## amorphous SiO2 surface with 4.1 OH groups per nm², band of the symmetric C-H stretch of CH2 bonded to C and N (one mode per cell) at the reacting site after the step O-H* + (O)2Hf(NEtMe)2* → (O)3Hf(NEtMe)* + HNEtMe (earlier: Hf(NEtMe)4 binds at O-H and loses NEtMe as HNEtMe, then the grafted group loses NEtMe as HNEtMe to another O-H), computational cell 1.5 nm² in area
rev-vdW-DF2 results
remark: one small patch, and a learned potential made the glass; the product may have lower forms
mean length of the bonds involved in the stretch: 1.109 Å

## bare Ta(110), ordered monolayer of the phosphonic acid C12H11O3P (R-PO(OH)2 → RPO3H* + ½ H2, R = biphenyl-4-yl), 3.72 molecules per nm², 2 per cell
optB88-vdW on rev-vdW-DF2 geometries results
remark: not checked against measurements; noisy by about 0.05 eV
work function of the unfunctionalized surface: 4.99 eV

## sinoite (disilicon dinitride oxide), B(Si)-P(Si), charge 0, C1 symmetry, local vibrational mode: the 2nd highest of 2, mostly of atoms other than the defect's P and B, in a phonon gap
DFT (r2SCAN) results
fraction of the mode's kinetic energy on an N atom 1.68 Å from the defect's P (larger fraction of 2 such atoms): 0.30
fractional contribution to the mode's kinetic energy from the smaller contributor of 2 nitrogen atoms 1.68 Å from the defect's phosphorus: 0.26
fraction of the mode's kinetic energy localized on the defect's P atom: 0.08

## Ga3AlP4 (P-43m), Ge on Ga's site, an ordered alloy, with the pure elements as reservoirs
rev-vdW-DF2 with HSE06 band edges results
remark: not checked against measurements
formation energy for E_F in the middle of the band gap: 1.10 eV
ground-state defect charge for E_F − E_V = E_g/2: 1 e

## hafnia (Pca21), Si(Hf), q = 0, point group C1
PBEsol at r2SCAN's lattice results
Si–O separation averaged over 2 neighbours of the defect's silicon atom (96-site supercell, single-k-point sampling): 1.775 Å

## wurtzite GaN (P63mc), F on N's site next to Mn on Ga's site, charge -1, spin 5/2, about C1 symmetry, nucleus: F with 2 Ga at 1.88 to 2.13 Å and 1 Mn at 2.09 Å, part of the defect, 2.09 Å from the atom with the most spin
hybrid DFT (HSE06) results
remark: in a test radical the isotropic part was over 25% off the all-electron value
isotropic ¹⁹F hyperfine coupling constant: 84.6 MHz
¹⁹F dipolar hyperfine coupling T (A∥ = A_iso + 2T): 9.33 MHz

## the Σ9 (221)[1-10] symmetric tilt grain boundary in fcc Ag, pulled along its normal at 0 K with the lateral lattice held, 80-site bicrystal 5.8 Å across at its narrowest with boundaries 14 Å apart, 450 eV cutoff, strain counted from the clean bicrystal's length, tension positive
DFT (r2SCAN) results
remark: a rearranged structure's, as it has already given way in part
normal stress σ at a strain of 12%: 7.4 GPa
normal stress σ at a strain of 15%: 8.0 GPa
normal stress σ at a strain of 18%: 8.8 GPa

## the reaction N2O* → NO* + N* on Ir(111) precovered with 7.8 Cl per nm², 1.03 nm² cell
harmonic transition-state theory on RPBE//rev-vdW-DF2 results
remark: the search may have missed a lower arrangement of the layer; an earlier saddle may be higher
log10(k_f/s⁻¹) at 200 °C: -7.3
log10(k_f/s⁻¹) at 300 °C: -4.2
log10(k_f/s⁻¹) at 400 °C: -2.0
log10(s_r) at 300 °C, with s_r the reactive sticking coefficient without blocking by the layer: -19.2

## thermal atomic layer deposition of copper on Cu(111) from Cu(hfac)(cod) and H2, dosed in that order, doses: 10 Pa for 2 s then 100 Pa for 10 s, with 5 s purges, cod: 1,5-cyclooctadiene, hfac: hexafluoroacetylacetonate
a mean-field microkinetic model on rev-vdW-DF2 (worse than guessing on published processes) results
remark: this model missed its lab check; the precursor already loosens a ligand as it lands; the model has no sink for the precursor's carbon, so any that stays limits growth; the precursor may go on decomposing, so the real window may end far lower; the window has gaps
lower limit of the ALD temperature window (scanned from 50 to 400 °C): 50 °C

## amorphous InGaZnO4 with a surface OH concentration of 6.9 per nm², reaction O-WCl4* + H2O → O-WCl3(OH)* + HCl (co-reactant's ligand exchange; following O-H* + WCl5 → O-WCl4* + HCl; the grafted W is bonded to one O and one OH of the surface), slab model with a 1.16 nm² lateral cell
r2SCAN+rVV10 results
remark: not checked against measurements; one patch of a glass that a learned potential made; the reference surface relaxed to a lower form; the starting fragment isn't quite the equation's
reactant adsorption energy (negative if bound): -1.09 eV

## corundum (aluminum oxide), Si(Al)-Zr(Al), charge +1, spin 1/2, about C1 symmetry, nucleus: O with 4 Al at 1.89 to 1.99 Å, 3.05 Å from the atom with the most spin
PBEsol on HSE06 geometries results
remark: this charge is never the stable one
isotropic hyperfine parameter a for ¹⁷O: -15.2 MHz
axial component of the ¹⁷O hyperfine tensor, (A∥ − A_iso)/2: -1.26 MHz
nuclear quadrupole coupling constant of ¹⁷O: 2.32 MHz
Voronoi atomic spin population ρ: 0.015 electrons

## amorphous SiBCN containing 8 atomic percent hydrogen (modeled as Si28B24N54C8H10), reaction B-N + CH3OH → B-OCH3 + H-N of one molecule with one B-N bond, at one 1.45 Å bond chosen for a low-lying TS, where the attacked B has 3 N neighbors and the leaving N has 1 H and 2 B, at 104° and 118° to the bond
PBE0-D3(BJ) on r2SCAN+rVV10 geometries results
remark: the same calculation in r2SCAN+rVV10 missed its lab check on reaction energies; the glass is a bond-switching model; this glass's gap and easiest reactions may be those of defects; the attacked bond doesn't fully break
E(product) − E(empty glass) − E(free molecule): -2.35 eV

## polar orthorhombic (Pca21) Hf0.5Zr0.5O2 with La on 12.5% of the cation sites and compensating vacancies on 3.12% of the O sites, (111) film at 0% biaxial strain, one quasi-random Hf14Zr14La4O62 cell, uniform polarization reversal with oxygen crossing the cation planes, through Pbcm
DFT-PBEsol results
remark: the same calculation in r2SCAN+rVV10 missed its lab check; includes an atom's hop to another site; real films switch at far lower fields
ideal coercive field from the steepest point of the switching energy profile, forward: 16.8 MV/cm
intrinsic coercive field from max. dE/dP along the path, backward switching: 29.4 MV/cm

## wurtzite aluminum nitride (P63mc), B(Al)-Mg(Al), charge 0, spin 1/2, about Cs symmetry, nucleus: B with 3 N at 1.47 to 1.54 Å, part of the defect, 2.77 Å from the atom with the most spin
r2SCAN on HSE06 geometries results
remark: in a test radical the isotropic part was over 25% off the all-electron value
isotropic ¹¹B hyperfine coupling constant: -0.47 MHz
axial part b of the boron-11 hyperfine tensor (where A∥ = a + 2b): 0.54 MHz

## reaction H2O + Zn(OH)(SH)(H2O)2 → H2S + Zn(OH)2(H2O)2 in aqueous solution, undissociated species, c = 1 mol/L, pure H2O as implicit solvent only
ωB97M-V/SMD//B3LYP-D4 results
remark: checked against only a few measurements
free energy of reaction ΔG_r (T = 25 °C): 48.8 kJ mol⁻¹
electronic energy of reaction: 68.8 kJ mol⁻¹

## Ge(100)-(2×1) saturated with coadsorbed OH and H (one of each per dimer, OH in a same-side arrangement along the row), etch step (*Ge)2(*GeH)Ge(OH) + HF(g) + HF(g) → (*Ge)2(*GeH)GeF + HF(g) + H2O(g) (HF replacing OH, with a second HF as the proton's relay), reacting Ge with initial Ge–O 1.80 Å and Ge–Ge 2.44, 2.45, 2.52 Å, 1.80 Å bond cleaved, 1.28 nm² supercell
HSE06-D3(BJ)//r2SCAN+rVV10 results
remark: r2SCAN+rVV10 missed its lab check on barriers
activation energy from the adsorbed state: 0.71 eV
barrier height relative to the separated reactants: -0.83 eV
energy barrier for the back reaction from the adsorbed product complex: 0.31 eV
overall activation energy (maximum energy rise from any state to any later state, desorption included): 1.32 eV